## methylated amorphous SiO2 with 2.8 Si-CH3/nm² and 1.4 OH/nm² (model of SiOCH), reaction C4H10O3P* + H2O → BuPO3H2 + OH* at a full inhibitor layer of butylphosphonic acid (bound by BuPO3H2 + OH* → PC4H10O3* + H2O; 0.7 per nm²), surface cell area 1.45 nm², p = 10 Pa
transition-state theory on r2SCAN+rVV10 results
remark: this method missed its lab check on layers' densities and losses; one patch of a glass that a learned potential made; the products lie above the transition state; the saddle covers only an earlier part of the step; the slab may have a lower form
Arrhenius activation energy of the reaction from the adsorbed state at 250 °C: 0.62 eV
log10 of the pre-exponential factor for the reaction from the adsorbed state in s⁻¹ at 250 °C: 12.0
log10 of the surface reaction rate constant relative to the adsorbed state, k in s⁻¹, T = 250 °C: 5.9
log10 of the reactive sticking probability at 250 °C: -5.5

## a-Si3N4 surface bearing 4.3 NH2 groups and 4.3 NH groups per nm², reaction Ru(tmm)(CO)3 → Ru(tmm)(CO)2* + CO (Ru(tmm)(CO)3 = tricarbonyl(trimethylenemethane)ruthenium) at a full inhibitor layer of butanal (bound by butanal → C4H8O*; 0.9 per nm²), surface cell area 1.16 nm², p = 10 Pa
transition-state theory on rev-vdW-DF2//r2SCAN+rVV10 results
remark: not checked against measurements; an unconfirmed saddle; its edge-sharing tetrahedra may be unusually reactive; one patch of a glass that a learned potential made; the slab has a lower form; with estimated vibrations
Arrhenius activation energy of the reaction from the adsorbed state at 250 °C: 1.62 eV
log10 of the surface reaction rate constant relative to the adsorbed state, k in s⁻¹, T = 250 °C: -2.1
decadic logarithm of the reverse reaction rate constant, k in s⁻¹, at 250 °C: 3.8
log10 of the reactive sticking probability at 250 °C: -14.7

## amorphous Al2O3 film surface with an areal OH density of 7.2/nm², reaction [C5H7O2]* + Ru(tmm)(CO)3 → [C5H7O2]Ru(tmm)(CO)2* + CO (Ru(tmm)(CO)3 = tricarbonyl(trimethylenemethane)ruthenium) at a full inhibitor layer of acetylacetone (enol) (bound by Hacac + OH* → C5H7O2* + H2O; 3.6 per nm²), surface cell area 1.11 nm², p = 10 Pa
transition-state theory on rev-vdW-DF2//r2SCAN+rVV10 results
remark: not checked against measurements; an unconfirmed saddle; one patch of a glass that a learned potential made; the slab has a lower form; with estimated vibrations
Arrhenius activation energy of the reaction from the adsorbed state at 250 °C: 1.74 eV
log10 of the surface reaction rate constant relative to the adsorbed state, k in s⁻¹, T = 250 °C: -4.8
decadic logarithm of the reverse reaction rate constant, k in s⁻¹, at 250 °C: 9.7
log10 of the reactive sticking probability at 250 °C: -18.6

## amorphous HfO2 film surface with an areal OH density of 6.7/nm², reaction C4H12NOSi* + H2O → C4H13NOSi + OH* at a full inhibitor layer of bis(dimethylamino)dimethylsilane (bound by SiMe2(NMe2)2 + H* → SiC4H12N* + C2H7N; 1.7 per nm²), surface cell area 1.19 nm², p = 10 Pa
transition-state theory on HSE06-D3(BJ)//r2SCAN+rVV10 results
remark: r2SCAN+rVV10 missed its lab check on layers' densities and losses; one patch of a glass that a learned potential made
Arrhenius activation energy of the reaction from the adsorbed state at 250 °C: 0.55 eV
log10 of the surface reaction rate constant relative to the adsorbed state, k in s⁻¹, T = 250 °C: 6.5
decadic logarithm of the reverse reaction rate constant, k in s⁻¹, at 250 °C: 12.9
Ea,des of the gaseous product at 250 °C (Arrhenius): 1.05 eV
log10[k_des(product) (s⁻¹)] at 250 °C: 9.1
log10 of the reactive sticking probability at 250 °C: -8.1

## bare Ru(0001), reaction Hf(NMe2)4 → C8H23HfN4* + H* (by C-H scission; Hf(NMe2)4 = tetrakis(dimethylamido)hafnium) at a full inhibitor layer of chlorotrimethylsilane (bound by SiMe3Cl → SiC3H8Cl* + ½ H2; 1.9 per nm²), less one molecule per cell,, 1.57 nm² cell, gas at 10 Pa
transition-state theory on optB88-vdW//r2SCAN+rVV10 results
remark: not checked against measurements; the inhibitors move aside, over an unknown barrier; the reference layer relaxed to a lower form; with estimated vibrations
Arrhenius activation energy of the reaction from the adsorbed state at 250 °C: 0.33 eV
log10 of the surface reaction rate constant relative to the adsorbed state, k in s⁻¹, T = 250 °C: 9.9
decadic logarithm of the reverse reaction rate constant, k in s⁻¹, at 250 °C: 6.0
log10 of the reactive sticking probability at 250 °C: 0.0